Calculated properties

compound	space group	case	functional	remark	lattice thermal conductivity at 300 K (perpendicular to c) [W/(m K)]	lattice thermal conductivity at 300 K (along c) [W/(m K)]
4H-carborundum	P6_3mc	antimony replacing carbon, 4H, hexagonal carbon site, +1 charge state, defect density 1e20 cm⁻³, electron-phonon scattering neglected	r2SCAN + T-matrix and Boltzmann transport	this method missed its lab check on dopants that give free carriers; the defect's scattering is probably a little low	152	135